First-principles data

Ag3Au3Sn4Sb4 [P-1] was studied in DFT (r2SCAN), where its density of states within about 0.4 eV of the Fermi level equals 0.397 states/eV per atom.